Simulation summary

[r2SCAN] rhombohedral Ti3Mo4C7(10-11) (#160): γ_surf = 3.0 J m-2
[r2SCAN] rhombohedral Y2Cu3Zn8Al6 (#166): K0 = 104 GPa
[r2SCAN+rVV10] Sc2Ni2SnTe (P-4m2), (112) surface, no spin: γ_surf = 1.6 J m-2
[r2SCAN] cubic In2GaO4 (#227): 633 nm reflectivity contrast between light polarizations = 0 points, average interband ε2 from 800 to 2500 nm = 1.3, mean absorption cross section per unit volume of a small sphere in water at wavelengths from 700 to 1350 nm = 38.7 μm² per μm³, mean absorption cross section per unit volume of a small sphere in water at wavelengths from 400 to 700 nm = 13.8 μm² per μm³
[r2SCAN] cubic Ba2BiCdO6(111) (#225): γ_surf = 0.4 J m-2
[r2SCANh] rhombohedral Cs3Hf3Ge3SbO16 (#160): high-frequency dielectric constant = 2.51, frequency of the softest optical mode at the Brillouin-zone center = 36 cm^-1, max. Gamma-point phonon frequency (incl. LO/TO splitting) = 883 cm^-1
[r2SCAN] Li2Ba3Fe4As6 (C2/m): net spin moment = 0.0 μ_B/atom
[strained cells' stresses (r2SCAN)] trigonal MgZnAsBr (#164), temperature: 900, bands: hse06, carriers: electrons, doping: 19: longitudinal modulus used as AMSET input = 43 GPa